Simulation summary

We ran transition-state theory on optB88-vdW//r²SCAN+rVV10 (no better than guessing on published processes) on the initial uptake of MoO2Cl2 with no inhibitor on Mo(110), with half a layer of O in threefold hollows (2×1) versus amorphous HfO2 with 6.7 OH per nm² (precursor at 10 Pa) (remark: r2SCAN+rVV10 missed its lab check on sticking probabilities; first steps on ideal surfaces, not a film's selectivity; one patch of a glass that a learned potential made; this approach missed its lab check on selectivity; uptake on O-covered Mo may be too high) and found that its log10 of the uptake rate on O-covered Mo over that on HfO₂ at 250 °C is 0.0 and its log10 of the uptake rate on O-covered Mo over that on HfO₂ at 400 °C is -0.8.